First-principles data

At the r²SCAN level, YB6 (space group Pm-3m) shows a mass density of 3.73 g/cc, a decomposition energy ΔE_d (compound minus competing phases) of 15 meV atom⁻¹ and a N(E_F) of 0.11 per eV per atom. In the lab, it shows a density of 3.72 g/cm³ (cubic, theoretical density).

At the r²SCAN level, CaAl2Si2-type BaCd2As2 shows a mass density of 6.14 g/cc, a decomposition energy ΔE_d (compound minus competing phases) of -86 meV atom⁻¹ and a cohesive energy of the solid of 2.79 eV atom⁻¹.

According to r²SCAN+rVV10, Y3Ge2S3 (space group I4/mmm, #139) has a mass density of 4.90 g/cc, a decomposition energy ΔE_d (compound minus competing phases) of -17 meV atom⁻¹, a cohesive energy of the solid of 5.62 eV atom⁻¹ and a N(E_F) of 0.29 per eV per atom.

At the r²SCAN level, Y5Ge3 (space group P63/mcm, #193) shows a mass density of 5.46 g/cc, a decomposition energy ΔE_d (compound minus competing phases) of -41 meV atom⁻¹, a cohesive energy of the solid of 4.96 eV atom⁻¹ and a N(E_F) of 0.49 per eV per atom. As measured, Y5Ge3 (P63/mcm) has a density of 5.57 g/cm³ (Mn5Si3 type, X-ray diffraction).

At the r²SCAN+rVV10 level, NaBCl4 (space group I41/a) shows a mass density of 2.16 g/cc and a cohesive energy of the solid of 3.56 eV atom⁻¹.

According to vdW-DF3-opt2, TlInS (space group P31m, #157) has a mass density of 7.06 g/cc, a decomposition energy ΔE_d (compound minus competing phases) of 28 meV atom⁻¹ and a N(E_F) of 0.05 per eV per atom.

At the r²SCAN+rVV10 level, TaNbN2Cl2 (space group P21/m, #11) shows a mass density of 5.92 g/cc, a decomposition energy ΔE_d (compound minus competing phases) of 28 meV atom⁻¹, a cohesive energy of the solid of 6.01 eV atom⁻¹ and a N(E_F) of 0.14 per eV per atom.

According to r²SCAN+U, La2CuFeO6 (space group R-3, #148) has a mass density of 6.94 g/cc and a decomposition energy ΔE_d (compound minus competing phases) of -3 meV atom⁻¹.

According to r²SCAN, RbHTeO3 (space group P1) has a mass density of 3.97 g/cc and a cohesive energy of the solid of 3.64 eV atom⁻¹.

At the r²SCAN level, TeF4 (space group P212121) shows a mass density of 4.34 g/cc, a decomposition energy ΔE_d (compound minus competing phases) of -191 meV atom⁻¹ and a cohesive energy of the solid of 3.39 eV atom⁻¹. In experiments on it, the density is 4.22 g/cm³ (orthorhombic, single crystal, pycnometry).

At the r²SCAN level, TiGeSi (space group Cmcm, #63) shows a mass density of 5.43 g/cc, a decomposition energy ΔE_d (compound minus competing phases) of 56 meV atom⁻¹, a cohesive energy of the solid of 4.89 eV atom⁻¹ and a N(E_F) of 0.23 per eV per atom.

According to r²SCAN, Pt3HgZn2 (space group P4/mmm) has a mass density of 16.58 g/cc, a decomposition energy ΔE_d (compound minus competing phases) of 36 meV atom⁻¹, a cohesive energy of the solid of 3.82 eV atom⁻¹ and a N(E_F) of 0.223 per eV per atom.

According to r²SCAN+rVV10, joséite-B (Bi4Te2S) has a mass density of 8.15 g/cc, a decomposition energy ΔE_d (compound minus competing phases) of 7 meV atom⁻¹, a cohesive energy of the solid of 2.85 eV atom⁻¹ and a N(E_F) of 0.02 per eV per atom. In the lab, it shows a density of 8.3 g/cm³ (joseite B, natural mineral).

According to r²SCAN, Hf3Pd4Bi4 (space group I-42m, #121) has a mass density of 11.29 g/cc, a decomposition energy ΔE_d (compound minus competing phases) of -8 meV atom⁻¹ and a cohesive energy of the solid of 4.57 eV atom⁻¹.

At the r²SCAN+rVV10 level, NaScO2 (space group Cmme, #67) shows a mass density of 3.68 g/cc, a decomposition energy ΔE_d (compound minus competing phases) of 23 meV atom⁻¹ and a cohesive energy of the solid of 5.90 eV atom⁻¹.

At the r²SCAN+rVV10 level, Cs2KAsCl6 (space group Fm-3m, #225) shows a mass density of 3.11 g/cc, a decomposition energy ΔE_d (compound minus competing phases) of 32 meV atom⁻¹ and a cohesive energy of the solid of 3.13 eV atom⁻¹.

At the r²SCAN+rVV10 level, Nb2S3Cl4 (space group P1) shows a mass density of 3.34 g/cc, a decomposition energy ΔE_d (compound minus competing phases) of 14 meV atom⁻¹ and a cohesive energy of the solid of 4.47 eV atom⁻¹.

At the r²SCAN level, LiZn2Al (space group P-3m1, #164) shows a mass density of 4.59 g/cc, a decomposition energy ΔE_d (compound minus competing phases) of 103 meV atom⁻¹, a cohesive energy of the solid of 2.08 eV atom⁻¹ and a N(E_F) of 0.25 per eV per atom.

At the r²SCAN level, Li2CoRhS4 (space group P-3m1) shows a mass density of 4.21 g/cc, a decomposition energy ΔE_d (compound minus competing phases) of 13 meV atom⁻¹ and a cohesive energy of the solid of 4.06 eV atom⁻¹.

At the r²SCAN level, Ba3CaF8 (space group Pm-3m, #221) shows a mass density of 4.62 g/cc, a decomposition energy ΔE_d (compound minus competing phases) of 42 meV atom⁻¹ and a cohesive energy of the solid of 5.43 eV atom⁻¹.

At the r²SCAN level, Re4Tc (space group R-3m) shows a mass density of 19.11 g/cc, a cohesive energy of the solid of 7.24 eV atom⁻¹ and a N(E_F) of 0.866 per eV per atom.

At the r²SCAN+rVV10 level, BiBr2Cl (space group C2/m) shows a mass density of 4.92 g/cc, a decomposition energy ΔE_d (compound minus competing phases) of 10 meV atom⁻¹ and a cohesive energy of the solid of 2.64 eV atom⁻¹.

According to r²SCAN+rVV10, RbCl3 (space group R-3m, #166) has a mass density of 2.86 g/cc, a decomposition energy ΔE_d (compound minus competing phases) of 20 meV atom⁻¹ and a cohesive energy of the solid of 2.47 eV atom⁻¹.

At the r²SCAN+D4 level, ZrCl3 (space group P-1) shows a mass density of 3.23 g/cc and a decomposition energy ΔE_d (compound minus competing phases) of 26 meV atom⁻¹. In the lab, ZrCl3 (phase not stated) shows a density of 3 g/cm³ (291 K).